Calculated properties

Within DFT-r2SCAN, ZnAs2 (zinc diarsenide) in I4_122, No. 98 (remark: signs depend on the cell's orientation) is found to have an electro-optic coefficient r41 of -0.21 pm/V.
Within DFT-r2SCAN, SrTa4O11 in P6322 (remark: signs depend on the cell's orientation) is found to have an electro-optic coefficient r41 of -0.84 pm/V.
Within r²SCAN and r²SCAN+rVV10, Ge2OF4 in Cc, No. 9 (remark: signs depend on the cell's orientation) is found to have an electro-optic coefficient r33 of 5.51 pm/V, an electro-optic coefficient r11 of 4.91 pm/V, an electro-optic coefficient r62 of 3.36 pm/V, an electro-optic coefficient r53 of 2.83 pm/V, an electro-optic coefficient r13 of -2.83 pm/V and an electro-optic coefficient r42 of 2.55 pm/V.
ordered BeGeAs1.5P0.5 in C2, No. 5 was studied in DFT-r2SCAN (remark: signs depend on the cell's orientation), where its electro-optic coefficient r61 equals 1.01 pm/V, its electro-optic coefficient r12 equals 0.99 pm/V, its electro-optic coefficient r41 equals -0.97 pm/V, its electro-optic coefficient r63 equals -0.84 pm/V, its electro-optic coefficient r43 equals -0.84 pm/V and its electro-optic coefficient r52 equals -0.84 pm/V.
Within DFT-r2SCAN, Fe2SeS3 in Pm (remark: signs depend on the cell's orientation) is found to have an electro-optic coefficient r21 of -0.52 pm/V, an electro-optic coefficient r11 of -0.52 pm/V, an electro-optic coefficient r31 of -0.36 pm/V, an electro-optic coefficient r13 of -0.35 pm/V, an electro-optic coefficient r62 of -0.32 pm/V and an electro-optic coefficient r23 of -0.28 pm/V.
Within DFT-r2SCAN, MgZr(SO4)3 in R3c, No. 161 (remark: signs depend on the cell's orientation) is found to have an electro-optic coefficient r13 of -2.19 pm/V, an electro-optic coefficient r22 of -1.59 pm/V, an electro-optic coefficient r33 of 1.58 pm/V and an electro-optic coefficient r51 of -0.59 pm/V.
Within DFT-r2SCAN, BaLaZnNbO6 in P1, No. 1 (remark: signs depend on the cell's orientation) is found to have an electro-optic coefficient r32 of 0.51 pm/V, an electro-optic coefficient r42 of 0.37 pm/V, an electro-optic coefficient r11 of 0.27 pm/V, an electro-optic coefficient r53 of 0.13 pm/V, an electro-optic coefficient r23 of 0.08 pm/V and an electro-optic coefficient r41 of -0.01 pm/V.
As2SO6 in P2_12_12, No. 18 was studied in r²SCAN and r²SCAN+rVV10 (remark: signs depend on the cell's orientation), where its electro-optic coefficient r41 equals -4.03 pm/V, its electro-optic coefficient r52 equals -3.01 pm/V and its electro-optic coefficient r63 equals -0.96 pm/V.
Within DFT-r2SCAN, RuSi4P4 in P1, No. 1 (remark: signs depend on the cell's orientation) is found to have an electro-optic coefficient r41 of 0.21 pm/V, an electro-optic coefficient r63 of 0.19 pm/V, an electro-optic coefficient r21 of 0.17 pm/V, an electro-optic coefficient r53 of -0.17 pm/V, an electro-optic coefficient r52 of 0.16 pm/V and an electro-optic coefficient r42 of 0.14 pm/V.
Ba3B6O11(OH)2 in Pc, No. 7 was studied in DFT-r2SCAN (remark: signs depend on the cell's orientation), where its electro-optic coefficient r31 equals -0.71 pm/V, its electro-optic coefficient r53 equals -0.70 pm/V, its electro-optic coefficient r33 equals -0.61 pm/V, its electro-optic coefficient r42 equals 0.49 pm/V, its electro-optic coefficient r21 equals 0.41 pm/V and its electro-optic coefficient r11 equals 0.29 pm/V.
ordered AgGaTe1.5Se0.5 in C2, No. 5 was studied in r²SCAN and r²SCAN+rVV10 (remark: signs depend on the cell's orientation), where its electro-optic coefficient r41 equals -4.02 pm/V and its electro-optic coefficient r22 equals -0.89 pm/V.
BaBi2Ga2O7 in C2, No. 5 was studied in DFT-r2SCAN (remark: signs depend on the cell's orientation), where its electro-optic coefficient r22 equals 3.48 pm/V, its electro-optic coefficient r41 equals 1.50 pm/V, its electro-optic coefficient r43 equals 1.40 pm/V, its electro-optic coefficient r52 equals 1.32 pm/V, its electro-optic coefficient r32 equals 1.03 pm/V and its electro-optic coefficient r12 equals -0.91 pm/V.